- one Ti atom replacing one Si atom 0.4 Å under the Si-terminated (021) face of ZrSi<sub>2</sub>, axes c < a < b, Ti relaxes off the site: rev-vdW-DF2 height of Ti above the clean surface's top atoms -2.13 Å, displacement of Ti from the lattice site 1.72 Å, distance from Ti to the nearest Si 2.35 Å, distance from Ti to the nearest Zr 2.89 Å, Bader charge of Ti 0.77 e, largest displacement of a host atom 0.49 Å
- clean (110) surface of molybdenum, C atom (in CH3Zn; bonded to 3 H and Zn) of reacted ZnMe2 (split into CH3Zn (on Mo) and CH3 (on Mo)), coverage 0.89 per nm²: RPBE ΔSCF on r2SCAN+rVV10 geometries (remark: its lab check passed, but had no case like this; other products may be lower; a charge-transfer final state, so the main line may lie higher) core-level C 1s binding energy (from the Fermi level, calibrated to one measured line) 283.02 eV
- the reaction Al(CH3)F* → AlF* + CH3* on Al-terminated D023-ZrAl3(110): RPBE//rev-vdW-DF2 activation barrier from the adsorbed reactant 0.52 eV
- polar o-HfO<sub>2</sub> co-doped on the cation sublattice with Ca (3.12%) and Mo (3.12%), stress-free, one quasi-random Hf30CaMoO64 cell, uniform polarization reversal with the polar and spacer layers swapping roles: r2SCAN+rVV10 (remark: not checked against measurements; another path to the same state is lower) switching barrier 76.0 meV per formula unit
- reaction Rh(EtCp)(cod)* → Rh(cyclo[C(CHCH3)CHCHCHCH])(cod)* + H* on Rh(111) precovered with 7.6 O per nm², 1.57 nm² cell, cod: 1,5-cyclooctadiene: harmonic transition-state theory on rev-vdW-DF2 (remark: this method missed its lab check on clean surfaces' barriers; includes a transfer of charge that depends on the cell, and is probably overstated; the layer has a lower arrangement that the search missed; the layer rearranges into a higher form than its reference, and a lower one may exist; the search may have missed a lower arrangement of the layer; may be too fast, as any rise to the separated fragments isn't counted) log10 of the forward rate constant in s⁻¹ (200 °C) 5.4, log10 of the forward rate constant in s⁻¹ (300 °C) 6.6, log10 of the forward rate constant in s⁻¹ (400 °C) 7.4
- aqueous cleavage of the Si-Si bond of SiHF-Si on an edge of a ten-atom silicon cage capped with H, as on a (100) face (a cluster model of silicon), by water (helped by H<sub>3</sub>PO<sub>4</sub>), 3 further explicit waters, etchant at 1 mol/L, associative path: ωB97M-V/SMD//B3LYP-D4 (remark: this method missed its lab check) gas-phase electronic part of the Gibbs energy barrier at 25 °C 65.4 kJ/mol, continuum solvation part of the Gibbs energy barrier at 25 °C -23.9 kJ/mol, zero-point part of the Gibbs energy barrier at 25 °C -10.0 kJ/mol, thermal enthalpy part of the Gibbs energy barrier at 25 °C -1.8 kJ/mol, entropic (-TΔS) part of the Gibbs energy barrier at 25 °C 61.0 kJ/mol
- non-crystalline In<sub>2</sub>O<sub>3</sub>, reaction In-O + H2S → In-SH + H-O of one molecule with one In-O bond, at one 2.1 Å bond picked as typical, with the attacked In bonded to 5 O, and the leaving O to 4 In at angles of 99°, 106° and 126° to the bond: r2SCAN on r2SCAN+rVV10 geometries (remark: not checked against measurements; a learned potential made the glass; other bonds change too; the search is unsure in glasses with a metal; includes a lasting rearrangement of the glass) energy of the molecule beside the bond before it reacts (relative to the free gas and the empty glass) 4.16 eV
- gaseous MnMe2, name: dimethylmanganese: binary-encounter-Bethe (BEB) theory on G0W0 levels//ωB97X-D3(BJ) (remark: not checked against measurements) total electron-impact ionization cross section at 10 eV 0.207 Å², total electron-impact ionization cross section at 12 eV 0.738 Å², total electron-impact ionization cross section at 15 eV 2.06 Å², total electron-impact ionization cross section at 20 eV 4.43 Å², total electron-impact ionization cross section at 30 eV 7.63 Å², total electron-impact ionization cross section at 50 eV 10.1 Å²
- amorphous indium-gallium oxide (1:1 In:Ga), O atom (of a hydroxyl; neighbours In at 2.18 Å (which has 5 O), In at 2.18 Å (6 O), In at 2.39 Å (6 O); H at 0.976 Å; 0.98 Å from the defect) at interstitial H (charge +1; as a hydroxyl; nearest metals In at 2.5 Å, In at 2.6 Å, In at 2.7 Å, Ga at 2.8 Å and Ga at 2.8 Å), 1 eV broadening, energy scale calibrated to ZnO's measured peak: LAK with a full core hole on r2SCAN geometries (remark: such values missed their lab check; a learned potential made the glass; includes a lasting rearrangement of the glass) onset of the O K-edge absorption (where the cross-section reaches 0.25 Mb) 533.70 eV, centroid of the O K-edge absorption (over 528 to 548 eV) 539.23 eV, peak energy of the O K-edge absorption (1st of 2 peaks) 535.8 eV, peak energy of the O K-edge absorption (2nd of 2 peaks) 539.5 eV
- a Si vacancy near the interface of Si3N4 on Si(001), 3.8 Å into the Si from interface 1, at a site bonded to 4 Si, Fermi level at the VBM of Si, against Si: HISS (remark: one site in one model; the defect moves or rebonds away from this site; includes a wider rearrangement of the stack; its rebonding leaves an atom further out short of a bond; not converged with the cell's size; not checked against measurements) formation energy (charge -1) 4.18 eV
- (0001) surface of α-quartz SiO<sub>2</sub> bearing 9.7 geminal silanols per nm², band of the O-H stretch of weakly hydrogen-bonded OH bonded to Si (one mode per cell) at the reacting site after the step O-H* + HfCl4 → O-HfCl3* + HCl, 1.4 nm² cell: r2SCAN+rVV10 (remark: the product may have lower forms) mean length of the stretching bonds 0.965 Å, Cartesian force constant between the bond's two atoms (along the bond) 47.8 eV/Å², hydrogen-bond length from H to Cl 2.69 Å
- B diffusion along the (21-31) twin boundary in hcp Ru: RPBE (remark: the same calculation in r2SCAN missed its lab check) segregation energy from its most stable site in bulk Ru (negative if bound) -2.09 eV
- the reaction CH2CCHCCH* → CHCCHCCH* + H* on Ir(100): r2SCAN+rVV10//rev-vdW-DF2 (remark: the same calculation in rev-vdW-DF2 missed its lab check) activation barrier from the adsorbed reactant 0.54 eV, energy of the transition state relative to the gas-phase reactant -5.88 eV
- (21-31) TB in h.c.p. Ti: DFT (r2SCAN) (remark: not checked against measurements; r2SCAN puts another bulk phase lower; may depend on the cell's size; the boundary is a wide layer) work of separation 3.49 J/m²
- CH<sub>3</sub>C(CH)O* → CH<sub>3</sub>CCH* + O* on Co/Si-terminated CoSi<sub>2</sub>(110): RPBE//rev-vdW-DF2 activation barrier from the adsorbed reactant 0.59 eV
- tetragonal HfSiO<sub>4</sub> (space group I4<sub>1</sub>/amd), (N<sub>O</sub>–N<sub>O</sub>) defect complex, in its lowest form at each charge: DFT (r2SCAN) (remark: the pair may not be bound; not checked against measurements) relaxation volume (charge -2, Fermi level at the valence band top) 7.1 Å³, relaxation volume (charge -2, Fermi level at the conduction band bottom) -0.8 Å³, slope of the formation energy with tensile biaxial strain in the (001) plane (charge -2, Fermi level at the valence band top) -98 meV/%, slope of the formation energy with tensile strain under uniaxial stress along [100] (charge -2, Fermi level at the valence band top) -47 meV/%
- rock salt GaN with P on 2.08% of the anion sites, stress-free, Ga48PN47 cell: r2SCAN+rVV10 volume per cation site 18.96 Å³
- zinc-blende GaAs (space group F-43m), (S<sub>As</sub>–Si<sub>Ga</sub>) defect complex, charge 0, atom: Si with 3 As at 2.44 to 2.45 Å and 1 S at 3.10 Å, part of the defect: DFT (r2SCAN) Bader charge of Si (ground state) 0.72 e
- Ru2Al3 (space group I4/mmm), free-standing 0.77 nm diameter [110] nanowire, 15 atoms per repeat, as Al9Ru6, 300 K, current along the wire: PBEsol on rescaled r2SCAN geometries (remark: not checked against measurements) ballistic conductance (Fermi level shifted by -0.2 eV) 5.03 G₀, ballistic conductance (Fermi level shifted by -0.1 eV) 4.98 G₀, ballistic conductance (Fermi level shifted by +0.1 eV) 5.98 G₀, ballistic conductance (Fermi level shifted by +0.2 eV) 5.86 G₀
- interstitial Ni in PSG, P/Si = 0.125, charge -1, Fermi level at mid-gap, mean over cells' lowest sites: DFT (r2SCAN) (remark: not checked against measurements; the glass is a bond-switching model) solution energy (against bulk Ni) 3.29 eV, solution energy (against a free Ni atom) -1.30 eV
- orthorhombic-phase (100) Hf<sub>0.5</sub>Zr<sub>0.5</sub>O<sub>2</sub> on top of a-SiO<sub>2</sub>, O vacancy (charge 0; 0.4 Å into the orthorhombic Hf0.5Zr0.5O2 from the interface; nearest its centre are Si at 1.3 Å, Hf at 2.0 Å and Zr at 2.3 Å) in a stack: PBEsol on HSE06 geometries (remark: atoms' shifts narrowly missed their lab check; one small model of the interface; the alloy is an ordered stand-in) initial-state O 1s binding-energy shift caused by the defect (one atom 3.4 Å from the defect's centre) 0.00 eV, initial-state O 1s binding-energy shift caused by the defect (one atom 3.5 Å from the defect's centre) -0.03 eV, initial-state Si 2p binding-energy shift caused by the defect (one atom 3.6 Å from the defect's centre) -0.11 eV, initial-state O 1s binding-energy shift caused by the defect (one atom 3.6 Å from the defect's centre) -0.11 eV, initial-state Si 2p binding-energy shift caused by the defect (one atom 3.8 Å from the defect's centre) -0.02 eV
- reactant complex of the gas-phase ligand exchange Ni(CH2CHCH2)Cp + In(CH3)3 → Ni(CH3)Cp + In(CH2CHCH2)(CH3)2, singlet: PBE0-D3(BJ)//ωB97X-D3(BJ) (remark: not checked against measurements) enthalpy at 298 K relative to the separated reactants -26.5 kJ/mol
- bare Al(111), reaction WF6 → WF5* + F* (dissociative adsorption), 1.10 nm² cell: r2SCAN+rVV10 (remark: the saddle covers only a later part of the step) W-F distance at the transition state (a bond that the reaction breaks) 2.60 Å, lower bound on the transition state's imaginary frequency 75 cm-1
- V_N–2F complex near the Al<sub>2</sub>O<sub>3</sub>/Al<sub>0.25</sub>Ga<sub>0.75</sub>N(0001) interface, 1.5 Å into the Al0.25Ga0.75N from interface 1, the Ga face, (0001), of Al0.25Ga0.75N against Al2O3: hybrid DFT (HSE06) (remark: one site in one model; the defect moves or rebonds away from this site; not checked against measurements) binding energy (positive if bound) relative to 2 free F atoms (charge +2 before and after) 6.47 eV, binding energy (positive if bound) relative to 2 free F atoms (Fermi level at the CBM of Al0.25Ga0.75N) 9.69 eV
- m-HfO<sub>2</sub>, (Nb<sub>Hf</sub>–Y<sub>Hf</sub>) defect complex, charge +1, spin 1/2, about C1 symmetry, nucleus: O with 2 Hf at 2.14 to 2.16 Å and 1 Y at 2.37 Å, with the most spin: r2SCAN on HSE06 geometries quadrupole coupling eQVzz/h of ¹⁷O -11.5 MHz, net spin on the atom (in its Voronoi cell) 0.650 electrons
- a-InGaZnO<sub>4</sub> (low density, 5.24 g/cc), In atom (with a share of the trapped electrons; neighbours O at 2.09, 2.19, 2.21 and 2.57 Å; nearest metal In at 2.74 Å; 1.56 Å from the defect) at an O vacancy with one H 3.9 Å away (charge -1; as H on metal; the missing O was bonded to 2 In and 1 Ga; the metals nearest to the vacant site are In at 1.6 Å, In at 2.0 Å, In at 2.9 Å, In at 3.5 Å and Ga at 3.5 Å): LAK ΔSCF on r2SCAN geometries (remark: not checked against measurements; a learned potential made the glass; metals trap two of the electrons, and in HSE06 such forms are almost never as stable as charge +1; without the cell's charged background, about 0.2 eV higher per unit of positive charge) core-level In 3d binding-energy shift (relative to its element's mean in the defect-free film) -0.24 eV
- diamond cubic Si (space group Fd-3m), Au on Si's site next to interstitial Mn, in its lowest form at each charge: DD-r2SCAN relaxation volume (charge +1, Fermi level at the valence band top) 11.1 Å³, relaxation volume (charge +1, Fermi level at the conduction band bottom) 8.4 Å³, slope of the formation energy with tensile biaxial strain in the (001) plane (charge +1, Fermi level at the valence band top) -87 meV/%, slope of the formation energy with tensile strain under uniaxial stress along [110] (charge +1, Fermi level at the valence band top, minimum over orientations) -74 meV/%, slope of the formation energy with tensile strain under uniaxial stress along [110] (charge +1, Fermi level at the valence band top, maximum over orientations) -7 meV/%
- a-In-Ga-Zn-O (In:Ga:Zn = 1:2:1) containing an H_i defect, 171-atom sample no. 6: r2SCAN + transition-state theory (remark: a learned potential made the glass; not checked against measurements) ratio of the proton's diffusivity to the deuteron's (at 100 °C) 1.5, ratio of the proton's diffusivity to the deuteron's (at 200 °C) 1.5, ratio of the proton's diffusivity to the deuteron's (at 300 °C) 1.5, ratio of the proton's diffusivity to the deuteron's (at 400 °C) 1.5
- β-phase Si<sub>3</sub>N<sub>4</sub>(0001) with 6.0 Si-H and 6.0 NH per square nanometre, etch step (*N)2(*NH)SiH + HF(g) + NH3(g) → (*N)2SiHF···*NH2 + NH3(g) (HF adding across the Si-N back bond (to *NH), with NH3 as the proton's relay), 1.50 nm² cell: HSE06-D3(BJ)//r2SCAN+rVV10 with a ωB97M-V cluster correction (remark: r2SCAN+rVV10 missed its lab check on barriers) activation barrier (from the adsorbed state) 1.15 eV, transition-state energy (relative to the separated reactants) 0.11 eV, reverse barrier (from the adsorbed products) 0.27 eV, overall barrier (largest rise from any state to a later one, desorption included) 1.15 eV
- bixbyite Y<sub>2</sub>O<sub>3</sub>, (Ge<sub>Y</sub>–Hf<sub>Y</sub>) defect complex, charge -2, on the Y site with 6 O at 2.28 Å and the Y site with 6 O at 2.25 to 2.33 Å, atom: Hf with 6 O at 1.97 to 2.22 Å, part of the defect: PBEsol ΔSCF on r2SCAN geometries (remark: such values missed their lab check, which had only other elements; the frozen core may make Hf's shifts 10 to 20% too large; less sure, as charge may have moved towards the hole) core-level Hf 4f binding-energy shift (relative to Hf on Y's site at charge +1) -1.24 eV
- gaseous Mo(CO)5(PH3), name: pentacarbonyl(phosphine)molybdenum: ωB97M-V//ωB97X-D3(BJ) change in the anion's energy on relaxing from the neutral's geometry (the anion is in loosely held pieces) -0.36 eV
- β-Ga<sub>2</sub>O<sub>3</sub> (space group C2/m), Ir<sub>Ga</sub>, charge +2, spin 1, on the Ga site with 6 O at a mean 2.00 Å, about Cs symmetry, nucleus: Ga with 4 O at 1.81 to 1.94 Å, 3.39 Å from the atom with the most spin: hybrid DFT (HSE06) (remark: the isotropic part lacks core polarization) isotropic ⁶⁹Ga hyperfine coupling a 5.74 MHz, axial ⁶⁹Ga hyperfine coupling b (A∥ = a + 2b) 1.93 MHz